Calculated properties

Q: What does RPBE give for Be on Ge's site in diamond-cubic Ge [Fd-3m] (at the measured lattice, charge -2, Td symmetry)?
A: The mean distance from Be to 4 Ge neighbours (for the defect's Be, 64-site cell, one k-point) is 2.220 Å.

Q: What does LAK on r²SCAN geometries give for an In atom (neighbours O at 2.13, 2.13, 2.18, 2.26, 2.32 and 2.32 Å; nearest metal In at 3.17 Å; 3.32 Å from the defect) at an O vacancy (charge +2; the missing O was bonded to 4 In; nearest metals In at 2.1 Å, In at 2.3 Å, In at 2.6 Å, In at 2.7 Å and In at 3.3 Å) in amorphous In2O3 (remark: such values missed their lab check, which had only other elements; a learned potential made the glass)?
A: The quadrupole coupling C_Q of ¹¹⁵In is 107 MHz and the field-gradient asymmetry η is 0.58.

Q: What does r²SCAN on HSE06 geometries give for Sr on Hf's site next to a vacancy of O in HfZrO4 [Pc] (polar orthorhombic phase, Hf and Zr in alternate (001) planes, charge -1, spin 1/2, on the O site with 2 Hf and 1 Zr at a mean 2.11 Å, about C1 symmetry, nucleus: Zr with 7 O at 2.04 to 2.27 Å, 3.53 Å from the atom with the most spin)?
A: The quadrupole coupling eQVzz/h of ⁹¹Zr is 21.6 MHz and the net spin on the atom (in its Voronoi cell) is 0.009 electrons.

Q: What does a collision-limit estimate on r²SCAN-D4//PBE0-D3(BJ) give for the gas-phase reaction La(OAc)3 → La(OAc)2 + OAc (remark: not checked against measurements)?
A: The log10 of an upper bound on the high-pressure rate constant in s⁻¹ (200 °C) is -40.0, the log10 of an upper bound on the high-pressure rate constant in s⁻¹ (300 °C) is -29.6 and the log10 of an upper bound on the high-pressure rate constant in s⁻¹ (400 °C) is -22.2.

Q: What does DFT-r2SCAN give for P on Pt's site at the coherent twin boundary on (111) in Pt [Fm-3m]?
A: The Bader charge of P (on the site nearest the fault plane) is 0.54 e, the distance from P to its nearest atom (on the site nearest the fault plane) is 2.33 Å, the Bader charge of P (far from the fault) is 0.43 e, the distance from P to its nearest atom (far from the fault) is 2.284 Å and the relaxation volume (far from the fault) is 1.5 Å³.

Q: What does RPBE ΔSCF on r²SCAN+rVV10 geometries give for an O atom (bonded to C and Ti) of intact adsorbed Ti(OMe)4 on clean Si-Co-Si trilayer-terminated CoSi2(111) (coverage 0.91 × 10¹⁴ cm⁻²) (remark: its lab check passed, but had no case like this; the hole is probably overscreened in this small cell)?
A: The core-level O 1s binding energy (from the Fermi level, calibrated to one measured line) is 531.52 eV.

Q: What does DFT-r2SCAN give for an O atom (bonded to 1 Ga and 2 Zn; 3.10 Å from the defect) at an O vacancy with one H 3.4 Å away (charge -1; as H on metal; the missing O was bonded to 1 Ga and 3 Zn; the metals nearest to the vacant site are Zn at 1.5 Å, Ga at 1.6 Å, Zn at 2.8 Å, Zn at 3.3 Å and Zn at 3.4 Å) in amorphous In-Ga-Zn oxide (In:Ga:Zn = 1:1:2) (remark: such values missed their lab check; a learned potential made the glass; metals trap two of the electrons, and in HSE06 such forms are almost never as stable as charge +1)?
A: The quadrupole coupling C_Q of ¹⁷O is 5.18 MHz and the field-gradient asymmetry η is 0.14.

Q: What does harmonic transition-state theory on optB88-vdW//rev-vdW-DF2 give for the reaction Ir(hfac)(CO)2* → Ir(CF3C(O)CC(CF3)O)(CO)2* + H* on Ir(211) precovered with 4.4 Al per nm² (1.82 nm² cell, hfac: hexafluoroacetylacetonate) (remark: the same calculation in rev-vdW-DF2 missed its lab check on clean surfaces' barriers; it may split as it lands; the barrier may be too high, as the path starts above the reactants' lowest state; may be too fast, as any rise to the separated fragments isn't counted)?
A: The log10 of the forward rate constant in s⁻¹ (200 °C) is -3.3, the log10 of the forward rate constant in s⁻¹ (300 °C) is -0.6 and the log10 of the forward rate constant in s⁻¹ (400 °C) is 1.2.

Q: What does RPBE//r²SCAN+rVV10 give for the reaction ZnEt2 → ZnEt* + Et* (dissociative adsorption) on bare InAs film surface, (110) orientation (in-plane supercell area 1.57 nm²) (remark: r2SCAN+rVV10 missed its lab check on barriers)?
A: The activation barrier (from the adsorbed state) is 0.23 eV, the transition-state energy (relative to the separated reactants) is 0.65 eV, the reverse barrier is 0.74 eV and the overall barrier (largest rise from any state to a later one) is 0.65 eV.

Task: estimate the DD-r²SCAN result for C incorporated on the O sublattice in rutile tin(IV) oxide (total spin moment of 1 μB in the +5 charge state and 0 μB in the +4 charge state, with a metastable structure in the +5 charge state) (remark: it has rearranged away from the named sites; one charge is never the lowest (negative U); the same atoms are lower as another defect; a lower electronic state was found; an unsure charge correction; such values missed their lab check).
Answer: emission width at 0 K (electron capture at charge +5) 0.41 eV

Q: What does r²SCAN molecular dynamics give for the recoil ejection of Zn from the surface of OH-terminated a-InGaZnO4, reconstructed, with 3.4 Cl/nm² substituted for OH (Zn kicked along the outward surface normal with 14.59 eV, bonded by 3 Zn-O and 1 Zn-Cl bonds, 1.79 Å beneath the topmost atom, 1.16 nm² supercell, T = 0 K, single trajectory) (remark: a learned potential made the glass)?
A: The gain in potential energy (at 66.41 fs) is 6.97 eV, the gain in potential energy (at 81.41 fs) is 8.03 eV, the gain in potential energy (at 96.41 fs) is 8.99 eV, the gain in potential energy (at 114.41 fs) is 10.14 eV, the gain in potential energy (at 135.41 fs) is 11.02 eV and the gain in potential energy (at 165.41 fs) is 11.47 eV.

Q: What does DFT-r2SCAN give for Al on Si's site next to Mg on Si's site in beta-Si3N4 [P63/m] (in its lowest form at each charge) (remark: the pair may not be bound; the supercell may bias an open shell's anisotropy; not checked against measurements)?
A: The lowest principal value of the elastic dipole (positive if it expands the crystal) (charge -2, Fermi level at the valence band top) is 18.2 eV, the middle principal value of the elastic dipole (positive if it expands the crystal) (charge -2, Fermi level at the valence band top) is 25.2 eV and the highest principal value of the elastic dipole (positive if it expands the crystal) (charge -2, Fermi level at the valence band top) is 26.9 eV.